DFT results

formula & space group & case & functional & remark & result \\
\hline
diamond cubic Si & Fd-3m & In on Si's site next to interstitial Ni, net spin 1 μB at charge 0 and 0 μB at charge -1, in a metastable form at charge -1 & DD-r²SCAN & such values missed their lab check & emission width at 0 K (electron capture at charge 0) 0.08 eV; emission width at 0 K (hole capture at charge -1) 0.09 eV \\
4H-silicon carbide & - & B incorporated on the C sublattice next to the Si vacancy (B$_{\mathrm{C}}$–V$_{\mathrm{Si}}$), on the hexagonal site of Si and the quasi-cubic site of C, magnetic moment 1 μB at charge 0 and 2 μB at charge -1, metastable configuration at charge 0 & HSE & the same atoms are lower as another defect; may be a broken-symmetry spin state; such values missed their lab check & emission width at 0 K (electron capture at charge 0) 0.32 eV; emission width at 0 K (hole capture at charge -1) 0.31 eV \\
polar orthorhombic hafnium oxide & Pca2$_{1}$, orthorhombic & W incorporated on the Hf sublattice (W$_{\mathrm{Hf}}$), spin magnetic moments of 1 and 0 μB in charge states -5 and -6, respectively & DD-r²SCAN & one charge is never the lowest (negative U); the same atoms are lower as another defect; an unsure charge correction; such values missed their lab check & emission width at 0 K (hole capture at charge -6) 0.42 eV \\